Calculated properties

With DFT-r2SCAN, we obtain for Li2BiSb (Fm-3m) a magnetic moment of 0.00 μB per atom.
Calculations on PdCdSb (F-43m) with DFT-r2SCAN yield a magnetic moment of 0.00 μB per atom.
With DFT-HSE06, we obtain for spinel Al$_{2}$HgSe$_{4}$ a magnetic moment of 0.00 μB per atom.
Calculations on InSnSe (R-3m) with r2SCAN+rVV10 yield a magnetic moment of 0.00 μB per atom.
Calculations on tetragonal Cu$_{2}$YNaO$_{4}$ (P4/mmm, No. 123) with DFT-PBEsol yield a magnetic moment of 0.00 μB per atom.
With DFT-r2SCAN, we obtain for tetragonal Rh$_{2}$TcMo (I4/mmm, No. 139) a magnetic moment of 0.00 μB per atom.
With r2SCAN+rVV10, we obtain for monoclinic RbTl$_{3}$Te$_{2}$O$_{6}$ (C2, No. 5) a magnetic moment of 0.00 μB per atom.
Calculations on CaDyS2 (Fd-3m) with DFT-r2SCAN (remark: 4f moments left out) yield a magnetic moment of 0.00 μB per atom.
Calculations on trigonal TlSbSiO$_{6}$ (P$\bar{3}$1c, No. 163) with DFT-r2SCAN yield a magnetic moment of 0.00 μB per atom.
With DFT-r2SCAN, we obtain for rhombohedral Hg$_{4}$Ca$_{3}$Po (R3m, No. 160) a magnetic moment of 0.00 μB per atom.
Calculations on orthorhombic Pa$_{2}$CsS$_{6}$ (Immm, No. 71) with r2SCAN+rVV10 (remark: the magnetic order is undecided) yield a magnetic moment of 0.13 μB per atom.
With DFT-r2SCAN, we obtain for orthorhombic Ga$_{5}$Pr$_{3}$O$_{12}$ (Pmc2$_{1}$, No. 26) (remark: 4f moments left out) a magnetic moment of 0.00 μB per atom.
Calculations on orthorhombic Pd$_{2}$Rb$_{3}$H$_{5}$ (Immm, No. 71) with r2SCAN+rVV10 yield a magnetic moment of 0.00 μB per atom.
Calculations on hexagonal Ca$_{5}$As$_{3}$ (P6$_{3}$/mcm, No. 193) with r2SCAN+rVV10 yield a magnetic moment of 0.12 μB per atom.
With DFT-r2SCAN, we obtain for tetragonal PdZr$_{4}$Sb (I422, No. 97) a magnetic moment of 0.00 μB per atom.
With r2SCAN+rVV10, we obtain for 1T-Ta$_{2}$CS$_{2}$ a magnetic moment of 0.00 μB per atom.
Calculations on Cu2Al3Si3P8 (P-4) with DFT-r2SCAN yield a magnetic moment of 0.00 μB per atom.
Calculations on AlReO4 (C2/m) with DFT-r2SCAN yield a magnetic moment of 0.00 μB per atom.
With r2SCAN+rVV10, we obtain for orthorhombic Si$_{2}$H$_{2}$Te (Cmcm, No. 63) a magnetic moment of 0.00 μB per atom.
Calculations on tetragonal ScSBr (P4$_{2}$/mmc, No. 131) with DFT-r2SCAN yield a magnetic moment of 0.00 μB per atom.
Calculations on Zr6CoIn2 (P-62m) with DFT-r2SCAN yield a magnetic moment of 0.18 μB per atom.
With DFT-r2SCAN, we obtain for tetragonal SnCd$_{2}$K$_{2}$P (P4/nmm, No. 129) a magnetic moment of 0.00 μB per atom.
Calculations on orthorhombic Cs$_{3}$PO$_{4}$ (Pnma, No. 62) with DFT-r2SCAN yield a magnetic moment of 0.00 μB per atom.
Calculations on monoclinic ReAgSr$_{2}$O$_{6}$ (P2$_{1}$/c, No. 14) with DFT-r2SCAN yield a magnetic moment of 0.00 μB per atom.
With DFT-r2SCAN, we obtain for hexagonal Be$_{2}$Pt$_{3}$Sr (P6/mmm, No. 191) a magnetic moment of 0.00 μB per atom.
Calculations on orthorhombic SeO$_{2}$ (P2$_{1}$2$_{1}$2$_{1}$, No. 19) with DFT-r2SCAN yield a magnetic moment of 0.00 μB per atom.
With DFT-r2SCAN, we obtain for rhombohedral Tl$_{2}$WO$_{6}$Te (R3m, No. 160) a magnetic moment of 0.00 μB per atom.
With DFT-r2SCAN, we obtain for YTh (R-3m) a magnetic moment of 0.00 μB per atom.
Calculations on rhombohedral PaYS$_{2}$ (R$\bar{3}$m, No. 166) with DFT-r2SCAN yield a magnetic moment of 0.15 μB per atom.
With DFT-PBE, we obtain for monoclinic Be$_{4}$IBrF$_{6}$ (Cm, No. 8) a magnetic moment of 0.00 μB per atom.
With r2SCAN+rVV10, we obtain for Cs3TlBr4 (Pmm2) a magnetic moment of 0.00 μB per atom.
With DFT-r2SCAN, we obtain for tetragonal ReNaO$_{4}$ (I$\bar{4}$2m, No. 121) a magnetic moment of 0.00 μB per atom.